Simulation summary

crystal	symmetry	system	functional	remark	result
wurtzite ZnO	P63mc	Na on Zn's site next to a vacancy of O, charge -1, atom: Na with 3 O at 2.16 to 2.18 Å, part of the defect	PBEsol ΔSCF on r2SCAN geometries	such values missed their lab check, which had only other elements	Na 1s XPS chemical shift vs. Na on the Zn site (q = -1) 0.44 eV
alpha-quartz silica	-	complex of carbon substituting for silicon and sodium at an interstitial site (C_{Si}–Na_{i}), charge +1, atom: Na with 6 O at 2.18 to 2.49 Å and 1 C at 2.72 Å, part of the defect	PBEsol ΔSCF on r2SCAN geometries	such values missed their lab check, which had only other elements	ΔEB(Na 1s) relative to Na_i (q = +1) -0.15 eV
silicon (Si)	-	complex of substitutional zinc and sodium at an interstitial site (Zn_{Si}–Na_{i}), charge -1, atom: Na with 1 Zn at 2.46 Å and 9 Si at 2.54 to 2.81 Å, part of the defect	r2SCAN ΔSCF	such values missed their lab check, which had only other elements; one k-point can split like atoms by about 0.3 eV	ΔEB(Na 1s) relative to Na_i (q = +1) -1.09 eV; Na 1s initial-state CLS vs. Na_i (q = +1) -1.08 eV; final-state relaxation contribution to the Na 1s BE shift (reference: Na interstitial at charge +1) -0.01 eV